First-principles data

Al diffusion along the Σ7 (321)[-111] symmetric tilt grain boundary in fcc Ir was studied in r²SCAN (remark: this method missed its lab check), where its E<sub>segr</sub> vs the solute in its ground-state site in bulk Ir (<0 = bound) equals -0.08 eV.